| Crystal | Symmetry | Theory | Result |
|---|---|---|---|
| Au1 Cl3 Rb4 | P4/mmm | evGW0 | computed electronic band gap 4.5 eV |
| GaNbO4 | P2/c | the Bethe-Salpeter equation (on r2SCAN's bands) | lowest singlet exciton binding energy from the Bethe–Salpeter equation 0.612 eV; E(first bright exciton) − E(S1) 83 meV; total oscillator strength of the first bright excitonic transition 1.47 per nm³; lowest bright exciton oscillator strength for optimally polarised light 4.4 per nm³; E(S1) − E(T1) 160.1 meV |
| Ba2TiO4 | Fmm2 | r²SCAN | clamped-ion dielectric permittivity ε(∞) 4.63; lowest optical phonon frequency at Γ 99 1/cm; ω_max(Γ) with LO–TO splitting 623 1/cm; average polar-mode frequency ⟨ω⟩ 162 1/cm |
| Hf3 Si2 | P4/mbm | PBEsol, Reuss's bound at 300 K | Reuss lower bound on the bulk modulus at T = 300 K from GGA-PBEsol 146 GPa |